Calculated properties

An O atom (bonded to 2 In and 1 Ga; 2.85 Å from the defect) at an O vacancy with one H 3.4 Å away (charge -1; as H on metal; the missing O was bonded to 1 Ga and 3 Zn; the metals nearest to the vacant site are Zn at 1.5 Å, Ga at 1.6 Å, Zn at 2.8 Å, Zn at 3.3 Å and Zn at 3.4 Å) in amorphous In-Ga-Zn-O (In:Ga:Zn = 1:1:2) was studied in HSE06 on r2SCAN geometries (remark: such values missed their lab check; a learned potential made the glass; metals trap two of the electrons, and in HSE06 such forms are almost never as stable as charge +1), where its nuclear quadrupole coupling constant C_Q of ¹⁷O equals 5.21 MHz.
An O atom (bonded to 1 In and 2 Ga; 3.13 Å from the defect) at an O vacancy (charge +2; the missing O was bonded to 3 In and 1 Ga; nearest metals Ga at 2.3 Å, In at 2.3 Å, In at 2.4 Å, In at 2.7 Å and Ga at 2.9 Å) in non-crystalline In-Ga oxide of metal composition In:Ga = 1:2 was studied in LAK on r2SCAN geometries (remark: such values missed their lab check; a learned potential made the glass), where its nuclear quadrupole coupling constant C_Q of ¹⁷O equals -2.95 MHz.
Within r²SCAN, an O atom (bonded to 4 Zn; 2.85 Å from the defect) at an O vacancy holding one H (charge -1; as H on metal; the missing O was bonded to 1 In and 3 Zn; nearest metals Zn at 1.5 Å, Zn at 1.9 Å, In at 2.2 Å, Zn at 2.7 Å and Zn at 2.9 Å) in non-crystalline In-Zn oxide of metal composition In:Zn = 1:3 (remark: such values missed their lab check; a learned potential made the glass; it may ionize in a larger cell; metals trap two of the electrons, and in HSE06 such forms are almost never as stable as charge +1) is found to have a nuclear quadrupole coupling constant C_Q of ¹⁷O of -1.83 MHz and an EFG tensor asymmetry of 0.82.
Within r²SCAN, an O atom (bonded to 3 Ga; 2.81 Å from the defect) at an O vacancy holding one H (charge +1; as H on metal; the missing O was bonded to 1 In and 2 Ga; nearest metals Ga at 1.8 Å, Ga at 2.2 Å, In at 3.3 Å, In at 3.4 Å and Ga at 3.5 Å) in amorphous In-Ga-Zn-O (In:Ga:Zn = 1:2:1) (remark: such values missed their lab check; a learned potential made the glass) is found to have a nuclear quadrupole coupling constant C_Q of ¹⁷O of 5.55 MHz and an EFG tensor asymmetry of 0.54.
Within LAK on r2SCAN geometries, an O atom (neighbours Ga at 1.84 Å (which has 4 O), Ga at 1.89 Å (5 O), Ga at 1.97 Å (5 O); H at 2.25 Å; 2.24 Å from the defect) at interstitial H (charge -1; as H on metal; nearest metals Ga at 1.5 Å, Ga at 2.4 Å, Ga at 3.1 Å, Ga at 3.2 Å and Ga at 3.3 Å) in Ga₂O₃ in the amorphous state (remark: such values missed their lab check; a learned potential made the glass; usually not the lowest form at this charge) is found to have a nuclear quadrupole coupling constant C_Q of ¹⁷O of 4.56 MHz and an EFG tensor asymmetry of 0.52.
An O atom (bonded to 1 In and 2 Ga; 2.70 Å from the defect) at an O vacancy (charge +2; the missing O was bonded to 3 Ga; nearest metals Ga at 2.2 Å, Ga at 2.3 Å, Ga at 2.3 Å, Ga at 3.4 Å and In at 3.4 Å) in amorphous In-Ga oxide (In:Ga = 1:5) was studied in HSE06 on r2SCAN geometries (remark: such values missed their lab check; a learned potential made the glass), where its nuclear quadrupole coupling constant C_Q of ¹⁷O equals 6.20 MHz.
Within LAK on r2SCAN geometries, an O atom (of a hydroxyl; neighbours Ga at 2.04 Å (which has 5 O), Zn at 2.19 Å (5 O), In at 2.21 Å (7 O); H at 0.974 Å; 0.97 Å from the defect) at interstitial H (charge +1; as a hydroxyl; nearest metals Zn at 2.3 Å, Ga at 2.4 Å, In at 2.6 Å, Ga at 3.0 Å and In at 3.0 Å) in amorphous In-Ga-Zn-O (In:Ga:Zn = 3:2:1) (remark: such values missed their lab check; a learned potential made the glass) is found to have a nuclear quadrupole coupling constant C_Q of ¹⁷O of -5.34 MHz and an EFG tensor asymmetry of 0.42.
Within r²SCAN, an O atom (bonded to 4 In; 3.62 Å from the defect) at interstitial H (charge +1; as a hydroxyl; nearest metals In at 2.4 Å, In at 2.6 Å, In at 2.7 Å, In at 2.9 Å and In at 3.0 Å) in In₂O₃ in the amorphous state (remark: such values missed their lab check; a learned potential made the glass) is found to have a nuclear quadrupole coupling constant C_Q of ¹⁷O of 2.66 MHz and an EFG tensor asymmetry of 0.13.